Simulation summary

Formula, Symmetry, Case, Method, Remark, Result
"hydroxylated rutile SnO2(110) (OH_t 4.7 nm⁻², OH_br 4.7 nm⁻²)", -, "N atom (in H3N2; bonded to 2 H and N; accepting an H bond from O, donating an H bond to O) of the adsorbed product of the step OH* + N2H4 → NHNH2* + H2O, adsorbate coverage of 0.78 per nm²", PBEsol ΔSCF on r2SCAN+rVV10 geometries, "its lab check passed, but had no case like this; the product may have lower forms", binding energy Eb of the nitrogen 1s level with respect to the vacuum level of the surface without adsorbates (calibrated to one measured line) 405.65 eV
amorphous Ta2O5 with 4.7 OH groups per square nanometer, -, "reaction O-AlMe(OiPr)* + H2O → O-Al(OH)(OiPr)* + CH4 (co-reactant's ligand exchange; following O-H* + AlMe2(OiPr) → O-AlMe(OiPr)* + CH4; the grafted Al is bonded to one O and one OH of the surface), surface cell area 1.27 nm²", transition-state theory on ωB97M-V//r2SCAN+rVV10, r2SCAN+rVV10 missed its lab check on barriers; one patch of a glass that a learned potential made, log10 k_ads→TS (k in s⁻¹) at 300 °C 4.2; log10 k_ads→TS (k in s⁻¹) at 400 °C 5.5
interstitial H near the interface of amorphous Al2O3 on amorphous Si3N4, -, "4.0 Å into the amorphous Si3N4 from interface 2, bonded to 1 N at charge +1, bonded to 1 N at charge -1", HSE, "one site in one model; one charge is only metastable; the H stays a proton, with its electrons on the stack's own atoms; this method missed its lab check", "defect level (+1/0) above EV of a-Si3N4 5.24 eV; separation between the amorphous Si3N4 conduction-band edge and the +1/0 trap level, EC − Et -0.80 eV; defect level (+1/0) above EV of a-Al2O3 7.37 eV; separation between the amorphous Al2O3 conduction-band edge and the +1/0 trap level, EC − Et -1.93 eV"
non-crystalline Ga-Zn oxide of metal composition Ga:Zn = 2:1, -, "O atom (bonded to 3 Ga and 1 Zn; to 2 Ga and 1 Zn without the defect; 3.02 Å from the defect) at an O vacancy with one H 2.6 Å away (charge -1; as H on metal; the missing O was bonded to 3 Ga; the metals nearest to the vacant site are Ga at 1.4 Å, Ga at 1.6 Å, Ga at 2.2 Å, Ga at 3.4 Å and Zn at 3.4 Å)", HSE06 on r2SCAN geometries, "such values missed their lab check; a learned potential made the glass; metals trap two of the electrons; the sign means little, as η is near 1", nuclear quadrupole coupling constant C_Q of ¹⁷O -3.28 MHz
reaction SiCH3* → CH3* + Si* on Ni-terminated δ-Ni2Si(100) (axes b < a < c) precovered with 13.4 Si per nm², -, 1.05 nm² surface supercell, harmonic transition-state theory on rev-vdW-DF2, this method missed its lab check on clean surfaces' barriers; the surface itself rearranges, "200 °C forward rate constant, log10(k/s⁻¹) -2.4; 300 °C forward rate constant, log10(k/s⁻¹) 0.2; 400 °C forward rate constant, log10(k/s⁻¹) 2.1; log10 of the site-normalized backward rate constant in s⁻¹ at unit coverages, 300 °C -4.1"
diamond cubic Si, Fd-3m, "Au on Si's site next to interstitial Mn, charge -1, spin 5/2, about C3v symmetry, nucleus: Au with 4 Si at 2.33 to 2.43 Å and 1 Mn at 2.52 Å, part of the defect, 2.52 Å from the atom with the most spin", PBEsol on HSE06 geometries, not a gapped ground state in this method; sensitive to the k-mesh, N↑ − N↓ in the atom's Voronoi cell 0.066 electrons
amorphous InGaZn4O7 with an amorphous Al2O3 overlayer, -, Zn atom (bonded to 3 O at 1.95 to 2.15 Å and 1 C at 2.13 Å; bonded to the added C; 2.0 Å into the amorphous InGaZn4O7 from the interface) at C on O's site with added H (charge 0; spin moment 1 μB; 1.4 Å into the amorphous InGaZn4O7 from the interface) in a stack, PBEsol ΔSCF on HSE06 geometries, atoms' shifts narrowly missed their lab check; one small model of the interface; the mean of any spin-split line; includes a wider rearrangement of the stack; atoms move off their sites, "Zn 2p BE shift (reference: mean peak position inside the amorphous InGaZn4O7, defect absent) 0.15 eV"
reaction Ru(CH2CHCHCH2)(PhEt)* + O* → Ru(PhEt)* + CH2CHCHCH2O* on Ru(0001) precovered with 7.5 O per nm², -, "1.59 nm² cell, PhEt: ethylbenzene", harmonic transition-state theory on RPBE//rev-vdW-DF2, "an adsorbate's ring lies on the surface, and has nearly left its metal; an adsorbed state may be short-lived; the barrier may be far too high, as the path may not begin at the reactant's lowest pose; only an estimate, as no saddle converged; may be too fast, as any rise to the separated fragments isn't counted", "common logarithm of the rate constant of the forward reaction in s⁻¹ per site, at 200 °C and unit coverages -4.8; common logarithm of the rate constant of the forward reaction in s⁻¹ per site, at 300 °C and unit coverages -1.5; common logarithm of the rate constant of the forward reaction in s⁻¹ per site, at 400 °C and unit coverages 0.8"
AlN (aluminum nitride), -, "C–Zr complex (C_N–Zr_Al), charge +1, spin 1/2, about C3v symmetry, nucleus: Zr with 3 N at 2.04 Å and 1 C at 2.10 Å, part of the defect, 2.1 Å from the atom with the most spin", r2SCAN on HSE06 geometries, -, quadrupolar coupling constant of ⁹¹Zr -43.0 MHz; N↑ − N↓ in the atom's Voronoi cell 0.137 electrons
gaseous ScCl3(thf)⁺, -, "doublet, cation of: trichloro(tetrahydrofuran)scandium", ωB97X-D3(BJ), -, Hirshfeld charge on Sc 0.65 e; minimum Hirshfeld atomic charge q(Cl) -0.16 e; highest Hirshfeld charge on any Cl atom 0.02 e; Hirshfeld partial charge on the C4H8O ligand 0.47 e; Hirshfeld spin population on the Sc atom 0.01; minimum Hirshfeld spin population on any Cl atom 0.00
Al(CH3CH(CH3)O)(CH3)2 + N2H4 → Al(CH3CH(CH3)O)(NH2NH)(CH3) + CH4 (gas phase), -, -, transition-state theory with Eckart tunneling on ωB97M-V//ωB97X-D3(BJ), this method missed its lab check on rates, common logarithm of the high-pressure limiting rate coefficient in cm³ molecule⁻¹ s⁻¹ at 100 °C -18.6; common logarithm of the high-pressure limiting rate coefficient in cm³ molecule⁻¹ s⁻¹ at 200 °C -18.0; common logarithm of the high-pressure limiting rate coefficient in cm³ molecule⁻¹ s⁻¹ at 300 °C -17.5; common logarithm of the high-pressure limiting rate coefficient in cm³ molecule⁻¹ s⁻¹ at 400 °C -17.1
"the aqueous cleavage of the Si-C bond of SiF3-CH2Cl (a cluster model of a low-k film, as made or after a plasma) by F⁻", -, "3 further explicit waters, etchant at 1 mol/L, associative path", r2SCAN-D4/SMD//B3LYP-D4, this method missed its lab check, "Gibbs free energy of the first intermediate (adduct) relative to the separated reactants at 25 °C -27.3 kJ/mol; Gibbs energy at 25 °C of the second transition state, where the silicon–oxygen bond forms, referenced to infinitely separated reactants -10.2 kJ/mol; G_rel of intermediate 2 (adduct, 25 °C, reference: reactants at infinite separation) -17.9 kJ/mol; Gibbs energy of the third transition state relative to the separated reactants (Si-C breaking and H transfer, 25 °C) 72.5 kJ/mol; free energy of the product complex with respect to the isolated reactants at 25 °C -133.8 kJ/mol"